## bare a-InGaZnO4 modified by 2:1 F-for-O replacement (3.4/nm²), recoil ejection of GaF from the surface, kick along the outward normal to the group GaF as a whole with ligands that it shared with its neighbours, which has 2 Ga-O, 2 Ga-F and 1 F-Zn bonds to the surface and whose Ga lies 1.52 Å below the highest atom, 1.16 nm² cell at 0 K
DFT-r2SCAN results
remark: a learned potential made the glass
mean Bader charge on the bonded F neighbors before the kick: -0.76 e
mean Bader charge on the bonded O neighbors before the kick: -1.25 e
mean Bader charge on the bonded Zn neighbors before the kick: 1.42 e